Computed values

compound, system, functional, remark, "formation energy of the F-substituted slab from the clean slab and HF with loss of H2O, per O replaced by 2 F (negative if favourable) [eV]"
unsupported (001) nanosheet comprising 4 cationic layers of orthorhombic Pca21-Hf0.5Zr0.5O2, "polar c axis, alternating Hf and Zr planes, 2 O per 26 Å² cell on each surface replaced by 2 F apiece, surfaces labeled by the as-cut polarization", one-shot HSE06 on r2SCAN+rVV10 orbitals and geometries, "not checked against measurements; the film left that phase as it relaxed, and what it became depends on the search; rough, as the bare film leaves this phase", -2.361